First-principles data

MnRuCo₂Pt₂Ni₂ (P4/mmm, No. 123), -2.4% biaxial strain in the (001) plane; PBE; out-of-plane strain ε_⊥ for the (001) orientation: 2.937 %
LiLaSb₂ (P4/nmm, No. 129), -0.75% biaxial strain in the (001) plane; PBEsol; out-of-plane strain ε_⊥ for the (001) orientation: 1.163 %
YSc₂InN₄ (I4̄m2, No. 119), -1% biaxial strain in the (001) plane; PBE; out-of-plane strain ε_⊥ for the (001) orientation: 0.728 %
ScTiCu₂ (P4/mmm, No. 123), -2.4% biaxial strain in the (001) plane; PBEsol; out-of-plane strain ε_⊥ for the (001) orientation: 2.822 %
Sc₅In₂N₇ (I4/mmm, No. 139), -1.5% biaxial strain in the (001) plane; PBEsol; out-of-plane strain ε_⊥ for the (001) orientation: 1.067 %
Ag₃In₃Bi₂ (Pm, No. 6), +2% biaxial strain in the (001) plane; r²SCAN; out-of-plane strain ε_⊥ for the (001) orientation: -4.367 %
CdGeS₂ (I4/mcm, No. 140), +2.4% biaxial strain in the (001) plane; rev-vdW-DF2; out-of-plane strain ε_⊥ for the (001) orientation: -0.216 %
ZrSiS (zirconium silicon sulfide) (P4/nmm, No. 129), -0.5% biaxial strain in the (001) plane; LDA; out-of-plane strain ε_⊥ for the (001) orientation: 0.346 %
Hf₂Ge (I4/mcm, No. 140), -1% biaxial strain in the (001) plane; PBE; out-of-plane strain ε_⊥ for the (001) orientation: 0.592 %
PbBi (C2/m, No. 12), +0.8% biaxial strain in the (001) plane; PBE; out-of-plane strain ε_⊥ for the (001) orientation: -1.446 %
matlockite (PbFCl) (P4/nmm, No. 129), -1.5% biaxial strain in the (001) plane; PBE; out-of-plane strain ε_⊥ for the (001) orientation: 2.301 %
KCoO₂ (I4̄, No. 82), -0.75% biaxial strain in the (001) plane; PBE; out-of-plane strain ε_⊥ for the (001) orientation: 1.460 %
CoNiSnSi (P4mm, No. 99), -1.5% biaxial strain in the (001) plane; LDA; out-of-plane strain ε_⊥ for the (001) orientation: 2.571 %
RuPdGe (P4/nmm), -1.5% biaxial strain in the (001) plane; PBE; out-of-plane strain ε_⊥ for the (001) orientation: 2.271 %
ordered InAs₀.₆Sb₀.₄ (I4̄m2, No. 119), -2.4% biaxial strain in the (001) plane; PBEsol; out-of-plane strain ε_⊥ for the (001) orientation: 2.660 %
alpha-stannous oxide, +1.2% biaxial strain in the (001) plane; PBE+D3(BJ); out-of-plane strain ε_⊥ for the (001) orientation: -0.815 %